Within r²SCAN+rVV10, a (10-17)-oriented surface of rhombohedral HgIn2Te in R-3m is found to have a surface energy of 0.49 J/m².
Within r2SCAN, a (210)-oriented surface of cubic Ba2DyBiO6 in Fm-3m is found to have a surface energy of 1.25 J/m².